NbV3C4 (Pm-3m) by GFN1-xTB (tight binding) (remark: without LO-TO splitting) -> highest Γ-point phonon frequency 764 1/cm
ZrSn2Te6 (R-3) by rVV10 (remark: doubtful: it relaxed to a cell whose proportions differ from the given one's by over 8%; without LO-TO splitting) -> highest Γ-point phonon frequency 180 1/cm
MgLaIr2Ge2 (P-3m1) by DFT-PBEsol (remark: without LO-TO splitting) -> highest Γ-point phonon frequency 337 1/cm
In4Al3P4Bi3 (R3m) by DFT-r2SCAN (remark: without LO-TO splitting) -> highest Γ-point phonon frequency 429 1/cm
arsenopyrite-type FeAsTe, -2% uniaxial strain along [010] by DFT-HSE06 (remark: without LO-TO splitting) -> highest Γ-point phonon frequency 356 1/cm
BiRhBr6 (C2) by r2SCAN+D3(BJ) (remark: without LO-TO splitting) -> highest Γ-point phonon frequency 242 1/cm
Zr2Ga (P63/mmc) by DFT-r2SCAN (remark: without LO-TO splitting) -> highest Γ-point phonon frequency 221 1/cm
Ag2CdGeTe4 (I-42m) by PET-OMAD-S+D3(BJ) (machine-learned potential) (remark: without LO-TO splitting) -> highest Γ-point phonon frequency 226 1/cm